Computed values

r2SCAN gives HfSnGe₂O₈ (I4̄, No. 82) an effective mass of electrons of 0.31 m_0.
r2SCAN gives Ca3SrTaNbO9 (P3m1) an effective mass of electrons of 0.70 m_0.
SCAN+rVV10 predicts that Al2Se5 (I4/m) has an effective mass of electrons of 0.68 m_0.
AM05 gives Ag₃TaSe₄ (P4̄3m, No. 215) an effective mass of electrons of 0.48 m_0.
r2SCAN predicts that Cs₂ZnSnTe₄ (I4̄2m, No. 121) has an effective mass of electrons of 0.44 m_0.
HISS gives SnTaAsO₆ (P312, No. 149) an effective mass of electrons of 0.73 m_0.
optB88-vdW predicts that TiSnPtS₆ (P3m1, No. 156) (remark: doubtful: the gap is so narrow that the bands may be inverted) has an effective mass of electrons of 0.90 m_0.
r2SCAN predicts that Na₂ZrO₃ (Cmmm, No. 65) has an effective mass of electrons of 0.76 m_0.